DFT results

With PET-OMat-S (machine-learned potential), we obtain for Sn4C3Ge [P-4m2] an elastic constant C44 of 55.56 GPa, a Poisson's ratio (Hill average) of 0.284, a Vickers hardness (empirical estimate) of 6.450 GPa, a longitudinal speed of sound in a polycrystal of 4.753 km/s, a transverse speed of sound in a polycrystal of 2.608 km/s and an elastic Debye temperature of 322.8 K.